Within r2SCAN+rVV10, a C atom (bonded to H and 2 C; one of 5 alike) of intact adsorbed aniline on bare, unpassivated (101) surface of the anatase polymorph of TiO₂ (surface coverage 0.86 nm⁻²) is found to have a bond distance R(C–H) of 1.08 Å, a d(C–C) of 1.39 Å and a vertical distance above the highest heavy atom of the adsorbate-free surface of 2.6 Å.
Within r2SCAN+rVV10, a C atom (bonded to H and 2 C, and to Ru of the surface; C-C 1.44 to 1.48 Å, C-surface Ru 2.17 Å; one of 2 alike) of intact adsorbed Mo(C6H6)2 on bare Ru(0001) (coverage 0.99 per nm²) (remark: partly dissociated, with a bond stretched by over 18%; at best metastable, as a reacted form is lower) is found to have a bond distance R(C–H) of 1.09 Å and a vertical distance above the highest heavy atom of the adsorbate-free surface of 2.2 Å.
Within r2SCAN+rVV10, a C atom (bonded to H and 2 C, and to Ta of the surface) of intact adsorbed Pt(MeCp)Me3 on clean, distorted cubic TaN(100) surface (surface coverage 0.65 nm⁻²) (remark: the thin slab distorts; the surface is metastable, as it has a lower form; partly dissociated, with a bond stretched by over 18%) is found to have a bond distance R(C–H) of 1.10 Å, a d(C–C) of 1.46 Å, a C–Ta bond length to the surface of 2.32 Å and a vertical distance above the highest heavy atom of the adsorbate-free surface of 1.7 Å.
A C atom (bonded to 3 H and Al; one of 4 alike) of intact adsorbed [AlMe2Cl]2 on OH-terminated α-cristobalite SiO₂(101) bearing 4.9 single Si–OH groups per square nanometer (surface coverage 0.61 nm⁻²) was studied in r2SCAN+rVV10 (remark: partly dissociated, with a bond stretched by over 18%), where its bond distance R(C–H) equals 1.09 Å, its bond distance R(C–Al) equals 1.94 Å and its vertical distance above the highest heavy atom of the adsorbate-free surface equals 4.3 Å.
Within r2SCAN+rVV10, a C atom (bonded to H, N and C; one of 2 alike) of intact adsorbed pyridine on pristine surface of amorphous Al₂O₃ (surface coverage 0.90 nm⁻²) (remark: one small patch, and a learned potential made the glass; a bond of the surface opens) is found to have a bond distance R(C–H) of 1.09 Å, a bond distance R(C–N) of 1.35 Å, a d(C–C) of 1.38 Å and a vertical distance above the highest heavy atom of the adsorbate-free surface of 1.4 Å.
Within r2SCAN+rVV10, a C atom (bonded to 3 H and N; one of 2 alike) of intact adsorbed SiMe3(NMe2) on clean monoclinic HfO₂(001) slab (surface coverage 0.95 nm⁻²) (remark: the surface is metastable, as it has a lower form; a bond of the surface opens) is found to have a bond distance R(C–H) of 1.09 Å, a bond distance R(C–N) of 1.49 Å and a vertical distance above the highest heavy atom of the adsorbate-free surface of 2.3 Å.
Within r2SCAN+rVV10, a C atom (bonded to H and 2 C) of intact adsorbed hexafluoroacetylacetone (enol) on bare InP(110) (coverage 0.68 per nm²) is found to have a bond distance R(C–H) of 1.08 Å, a smallest bond length d(C–C) of 1.35 Å, a maximum C–C bond length of 1.49 Å and a vertical distance above the highest heavy atom of the adsorbate-free surface of 1.8 Å.
Within r2SCAN+rVV10, a C atom (in C4H10AlO; bonded to H, O and 2 C) of reacted AlMe2(OiPr) (split into C4H10AlO (on Cu and O) and CH3 (on O)) on pristine Cu₂O (111) facet (surface coverage 0.81 nm⁻²) (remark: another termination may be more stable; the surface is metastable, as it has a lower form; includes a rearrangement of the slab; other products may be lower) is found to have a bond distance R(C–H) of 1.10 Å, a bond distance R(C–O) of 1.39 Å, a smallest bond length d(C–C) of 1.52 Å, a maximum C–C bond length of 1.54 Å and a vertical distance above the highest heavy atom of the adsorbate-free surface of 2.5 Å.